Computed values

- O vacancy in the near-interface region of amorphous HfO₂ on a single WSe₂ layer, 5.2 Å deep in the a-HfO₂ layer measured from interface 1, bonded to 4 Hf: HISS (remark: one site in one model; a metastable level in HSE06; a nearby site is lower; a lower state of another sort isn't counted; a lower structure may be missing; the same calculation in HSE06 missed its lab check) transition level above valence band of monolayer WSe2 (+2/+1) 1.40 eV
- Se vacancy decorated with F near the amorphous Al₂O₃/monolayer WSe₂ interface, z = 1.6 Å into the WSe₂ monolayer, with z = 0 at interface 1: HISS (remark: one site in one model; one charge is only metastable; includes a wider rearrangement of the stack; the same calculation in HSE06 missed its lab check) transition level above valence band of monolayer WSe2 (0/-1) -0.08 eV